Q: What does r2SCAN+D3(BJ) give for a 2D form of ZrTeHI in R3m, #160 (thickness of 2 layers) (remark: doubtful)?
A: The CBM depth below vacuum is 2.73 eV.

Q: What does HSE give for ScPd2Ga in P6_3/mmc, #194?
A: The DOS near EF (about ±0.2 eV) is 0.536 states/eV per atom.

Task: estimate the HSE result for Ir substituting for Mg in MgSiO3 post-perovskite in Cmcm (1 in 6).
Answer: substitution energy 8.18 eV

Task: estimate the r2SCAN+SOC result for a neutral Zr vacancy (3-fold site) in Zr4InN3 in P63/mmc (48-atom cell, from the pure elements).
Answer: defect formation enthalpy ΔHf 3.10 eV

Task: estimate the MACE-MPA-0 (machine-learned potential) result for a neutral Cl vacancy in CsRbHOCl in Cm, #8 (30-atom supercell, elemental reference states) (remark: doubtful).
Answer: defect formation enthalpy ΔHf 3.89 eV

Q: What does SOGGA give for Sc2Al4As5Se in C2, #5?
A: The atomic volume is 18.8 A^3/atom.

Task: estimate the rev-vdW-DF2 result for a 2D form of tolbachite (CuCl2) (thickness of 3 layers).
Answer: magnetic moment per atom 0.31 μ_B/atom

Task: estimate the GGA-PBEsol result for CaNb2IrPt in Fmm2 (remark: doubtful: the cell and its end members may not have kept one structure).
Answer: energy relative to the composition-weighted average of CaNb2Ir2 and CaNb2Pt2 in their I4/mmm forms 3.225 meV per atom